First-principles data

formula & space group & system & theory & remark & result \\
\hline
orthorhombic Si2N2O & No. 36 & F_O–P_Si complex, charge -2, atom: F with 1 Si at 1.59 Å, part of the defect & r²SCAN ΔSCF & such values missed their lab check, which had only other elements & F 1s BE shift referenced to the fluorine-on-oxygen defect with charge +1 -4.25 eV; initial-state term of ΔE_B(F 1s) (reference: F on the O site, defect charge +1) -4.56 eV; F 1s XPS shift due to final-state effects (referenced to fluorine substituting for oxygen in the +1 charge state) 0.31 eV \\
Si(100)-(2×1) with two H atoms per dimer, one at each end & - & F atom (bonded to Si of the surface; one of 2 alike) of reacted SF6 (split into F4S (with no bond to the surface) and 2 × F (on Si)), θ = 0.85 nm⁻² & r²SCAN ΔSCF on r²SCAN+rVV10 geometries & not checked against measurements; other products may be lower & F 1s core-level shift with respect to S-bound F in gaseous SF6 -4.12 eV; F 1s CLS in the initial-state approximation, relative to F bonded to S in isolated SF6 molecules -1.77 eV; electronic relaxation part of the fluorine 1s XPS shift, referenced to F attached to S in SF6 vapour -2.35 eV \\
bare a-InGaZnO4 surface & - & F atom (bonded to Si, and to Ga of the surface) of intact adsorbed SiF4, θ = 0.86 nm⁻² & HSE06 ΔSCF on r²SCAN+rVV10 geometries & not checked against measurements; one small patch, and a learned potential made the glass & F 1s core-level shift with respect to Si-bound F in gaseous SiF4 -3.05 eV \\
Mo(110), with half a layer of O in threefold hollows (2×1) & - & F atom (bonded to Mo, and to Mo of the surface) of intact adsorbed MoF6, coverage 0.89 per nm² & r²SCAN ΔSCF on r²SCAN+rVV10 geometries & not checked against measurements; partly dissociated, with a bond stretched by over 18%; at best metastable, as a reacted form is lower; a bond of the surface opens & F 1s BE shift (after adding the work function of the surface without adsorbates, reference: F attached to Mo in MoF6 vapor) -3.49 eV; F 1s XPS shift due to initial-state effects, relative to Mo-bound F in MoF6 vapor, after adding the work function of the surface without adsorbate -0.94 eV; electronic relaxation part of the work-function-corrected fluorine 1s XPS shift vs. F attached to Mo in MoF6 vapour (Φ of the adsorbate-free surface added) -2.55 eV \\
Ru(0001) slab with H adatoms in threefold fcc sites at full monolayer coverage & - & F atom (in HF, which has no bond to the surface; bonded to H; donating an H bond to F) of reacted F2 (split into HF (with H from the slab, with no bond to the surface) and F (on Ru)), θ = 0.99 nm⁻² & PBEsol ΔSCF on r²SCAN+rVV10 geometries & not checked against measurements; other products may be lower & shift in the fluorine 1s binding energy with respect to fluorine bonded to fluorine in gaseous F2, once the adsorbate-free surface's work function is added -6.52 eV \\
Si-terminated bare CoSi2(111) surface (outermost trilayer Si-Co-Si) & - & F atom (bonded to Ti; F-Ti 1.77 Å) of intact adsorbed TiF4, θ = 0.91 nm⁻² & PBEsol ΔSCF on r²SCAN+rVV10 geometries & not checked against measurements & F 1s BE shift (after adding the work function of the surface without adsorbates, reference: F attached to Ti in TiF4 vapor) -3.55 eV \\
AlN(0001), with NH2 on three in four of the top Al atoms and NH3 on the rest & - & F atom (no bond to the surface; accepting 3 H bonds from N) of reacted XeF2 (split into Xe (with no bond to the surface), F (with no bond to the surface) and F (on Al)), coverage 1.00 per nm² & PBEsol ΔSCF on r²SCAN+rVV10 geometries & not checked against measurements; the slab has an unscreened polarization field; other products may be lower & F 1s core-level shift with respect to Xe-bound F in gaseous XeF2 -5.11 eV \\
monoclinic HfO2 & P21/c & F on O's site next to interstitial N, charge 0, on the O site with 3 Hf at 2.04 to 2.14 Å, atom: F with 3 Hf at 2.18 to 2.24 Å and 6 O at 2.28 to 2.65 Å, part of the defect & r²SCAN ΔSCF & such values missed their lab check, which had only other elements & F 1s BE shift referenced to the fluorine-on-oxygen defect with charge +1 -0.78 eV; initial-state term of ΔE_B(F 1s) (reference: F on the O site, defect charge +1) -0.73 eV; F 1s XPS shift due to final-state effects (referenced to fluorine substituting for oxygen in the +1 charge state) -0.05 eV \\
wurtzite ZnO & - & F_O–V_O complex, charge +1, atom: F with 4 Zn at 2.14 to 2.32 Å, part of the defect & r²SCAN ΔSCF & such values missed their lab check, which had only other elements & F 1s BE shift referenced to the fluorine-on-oxygen defect with charge +1 -0.19 eV; initial-state term of ΔE_B(F 1s) (reference: F on the O site, defect charge +1) -0.14 eV; F 1s XPS shift due to final-state effects (referenced to fluorine substituting for oxygen in the +1 charge state) -0.05 eV \\
bare α-Al2O3(0001) & - & F atom (bonded to Al of the surface) of the adsorbed product of the step MoF6 → MoF5* + F*, coverage 0.73 per nm² & r²SCAN ΔSCF on r²SCAN+rVV10 geometries & not checked against measurements; the product may have lower forms & F 1s core-level shift with respect to Mo-bound F in gaseous MoF6 -4.14 eV; F 1s CLS in the initial-state approximation, relative to F bonded to Mo in isolated MoF6 molecules -4.45 eV; electronic relaxation part of the fluorine 1s XPS shift, referenced to F attached to Mo in MoF6 vapour 0.31 eV \\
4H-SiC & No. 186 & Cl_C–F_i complex, 4H polytype, charge +2, on the C site with 4 Si at 1.89 Å, atom: F with 3 Si at 1.82 to 2.16 Å, 1 Cl at 2.25 Å and 4 C at 2.31 to 2.35 Å, part of the defect & PBEsol ΔSCF on r²SCAN geometries & such values missed their lab check, which had only other elements & F 1s BE shift referenced to the fluorine-on-carbon defect with charge +1 -0.77 eV \\
adsorbate-free W(110) & - & F atom (bonded to Si, and to W of the surface; F-Si 1.84 Å, F-surface W 2.12 Å; one of 2 alike) of intact adsorbed SiF4, θ = 0.88 nm⁻² & PBEsol ΔSCF on r²SCAN+rVV10 geometries & not checked against measurements; partly dissociated, with a bond stretched by over 18%; at best metastable, as a reacted form is lower & F 1s BE shift (after adding the work function of the surface without adsorbates, reference: F attached to Si in SiF4 vapor) -4.77 eV \\
α-cristobalite SiO2(101) with 4.9 single silanols per nm² & - & F atom (in F2Si; bonded to Si; one of 2 alike) of reacted SiF2 (turned into F2HOSi (with OH from the slab, on Si)), coverage 0.61 per nm² & HSE06 ΔSCF on r²SCAN+rVV10 geometries & not checked against measurements; other products may be lower & F 1s core-level shift with respect to Si-bound F in gaseous SiF2 -0.73 eV \\
(-111)-oriented monoclinic ZrO2 after surface hydroxylation (4.5 × 10¹⁴ OH/cm² in bridging sites) & - & F atom (bonded to Zr of the surface; accepting an H bond from O; one of 2 alike) of reacted F2 (split into 2 × F (on Zr)), θ = 0.75 nm⁻² & r²SCAN ΔSCF on r²SCAN+rVV10 geometries & not checked against measurements; other products may be lower & F 1s BE shift (reference: F attached to F in F2 vapor) -8.26 eV; initial-state component of the F 1s binding-energy shift with respect to F bonded to one other F in the free F2 molecule -5.15 eV; final-state effect on the fluorine 1s core-level shift from fluorine bonded to another F atom in an isolated F2 molecule -3.11 eV \\
adsorbate-free Ir(111) & - & F atom (bonded to C; one of 6 alike) of intact adsorbed hexafluoroacetylacetone (enol), θ = 0.98 nm⁻² & RPBE ΔSCF on r²SCAN+rVV10 geometries & not checked against measurements & core-level F 1s binding-energy shift (relative to F bonded to C in gaseous Hhfac, 1.35 Å from its heavy neighbour, after adding the adsorbate-free surface's work function) -1.96 eV \\
adsorbate-free Rh(111) & - & F atom (bonded to S, and to Rh of the surface; one of 2 alike) of intact adsorbed SF4, θ = 1.01 nm⁻² & r²SCAN ΔSCF on r²SCAN+rVV10 geometries & not checked against measurements & F 1s XPS chemical shift from F in the 1.66 Å F–S bond of gas-phase SF4 (work function of the adsorbate-free surface added) -3.72 eV; initial-state part of the F 1s shift (relative to F bonded to S in gaseous SF4, 1.66 Å from its heavy neighbour, after adding the adsorbate-free surface's work function) -0.04 eV; final-state (screening) part of the F 1s shift (relative to F bonded to S in gaseous SF4, 1.66 Å from its heavy neighbour, after adding the adsorbate-free surface's work function) -3.68 eV \\
clean RuAl(110) & - & F atom (bonded to W, and to Ru of the surface) of intact adsorbed WF6, θ = 1.00 nm⁻² & RPBE ΔSCF on r²SCAN+rVV10 geometries & not checked against measurements; partly dissociated, with a bond stretched by over 18%; at best metastable, as a reacted form is lower & F 1s BE shift (after adding the work function of the surface without adsorbates, reference: F attached to W in WF6 vapor) -4.02 eV \\
adsorbate-free Cu(111) & - & F atom (bonded to 3 Cu of the surface; one of 3 alike) of reacted BrF3 (split into Br (on Cu) and 3 × F (on Cu)), θ = 1.14 nm⁻² & RPBE ΔSCF on r²SCAN+rVV10 geometries & not checked against measurements; other products may be lower & F 1s binding energy shift relative to the average over inequivalent F atoms bonded to Br in gas-phase BrF3, with the adsorbate-free surface's work function added -4.75 eV \\
pristine NiSi(010) in the Pnma setting with b as the smallest lattice parameter & - & F atom (bonded to Si of the surface; one of 2 alike) of reacted XeF2 (split into Xe (on Ni) and 2 × F (on Si)), θ = 0.89 nm⁻² & PBEsol ΔSCF on r²SCAN+rVV10 geometries & not checked against measurements; the thin slab distorts; the surface is metastable, as it has a lower form; other products may be lower & F 1s BE shift (after adding the work function of the surface without adsorbates, reference: F attached to Xe in XeF2 vapor) -1.67 eV \\
structurally distorted (100)-oriented cubic TaN with a bare surface & - & F atom (in F6Mo; bonded to Mo, and to Ta of the surface; one of 4 alike) of reacted MoF6 (split into F5Mo (on N and Ta) and F (on Ta)), θ = 0.65 nm⁻² & RPBE ΔSCF on r²SCAN+rVV10 geometries & not checked against measurements; the thin slab distorts; the surface is metastable, as it has a lower form; the slab is probably too thin, so it may be 0.4 eV off; other products may be lower & F 1s BE shift (after adding the work function of the surface without adsorbates, reference: F attached to Mo in MoF6 vapor) -5.01 eV \\
rutile SnO2 & P42/mnm & F on O's site next to a vacancy of Sn, charge -3, atom: F with 2 Sn at 2.04 to 2.08 Å, part of the defect & r²SCAN ΔSCF & such values missed their lab check, which had only other elements & F 1s BE shift referenced to the fluorine-on-oxygen defect with charge +1 -2.27 eV; initial-state term of ΔE_B(F 1s) (reference: F on the O site, defect charge +1) -2.49 eV; F 1s XPS shift due to final-state effects (referenced to fluorine substituting for oxygen in the +1 charge state) 0.22 eV \\
clean TiN(100) & - & F atom (in C4F5; bonded to C; one of 4 alike) of reacted hexafluorobutadiene (split into C4F5 (on Ti) and F (on Ti)), θ = 0.86 nm⁻² & PBEsol ΔSCF on r²SCAN+rVV10 geometries & not checked against measurements; other products may be lower; the hole is probably overscreened in this small cell; a charge-transfer final state, so the main line may lie higher & F 1s XPS chemical shift from F in the 1.31 Å F–C bond of gas-phase C4F6 (work function of the adsorbate-free surface added) -3.34 eV \\
HfZrO4 & Pc & F on O's site next to a vacancy of Zr, polar orthorhombic phase, Hf and Zr in alternate (001) planes, charge -3, on the O site with 2 Zr at 2.04 to 2.16 Å and 1 Hf at 2.13 Å, atom: F with 1 Hf at 2.11 Å, 1 Zr at 2.19 Å and 2 O at 2.46 to 2.71 Å, part of the defect & r²SCAN ΔSCF & such values missed their lab check, which had only other elements & F 1s BE shift referenced to the fluorine-on-oxygen defect with charge +1 -1.83 eV; initial-state term of ΔE_B(F 1s) (reference: F on the O site, defect charge +1) -1.79 eV; F 1s XPS shift due to final-state effects (referenced to fluorine substituting for oxygen in the +1 charge state) -0.04 eV \\
CaF2 & Fm-3m & vacancy of Ca next to interstitial H, charge -1, atom: F with 1 H at 1.11 Å, 1 F at 2.26 Å and 3 Ca at 2.48 to 2.53 Å, 1.1 Å from the defect & HSE06 ΔSCF on r²SCAN geometries & such values missed their lab check, which had only other elements & binding-energy shift of the F 1s photoemission peak from its position in the defect-free material 1.20 eV \\
bare (001) surface of C54-TiSi2 & - & F atom (bonded to Mo, and to Ti of the surface; one of 3 alike) of intact adsorbed MoF6, θ = 0.64 nm⁻² & r²SCAN ΔSCF on r²SCAN+rVV10 geometries & not checked against measurements; the thin slab distorts; the surface is metastable, as it has a lower form; partly dissociated, with a bond stretched by over 18%; at best metastable, as a reacted form is lower; a bond of the surface opens & F 1s BE shift (after adding the work function of the surface without adsorbates, reference: F attached to Mo in MoF6 vapor) -5.21 eV; F 1s XPS shift due to initial-state effects, relative to Mo-bound F in MoF6 vapor, after adding the work function of the surface without adsorbate -2.58 eV; electronic relaxation part of the work-function-corrected fluorine 1s XPS shift vs. F attached to Mo in MoF6 vapour (Φ of the adsorbate-free surface added) -2.63 eV \\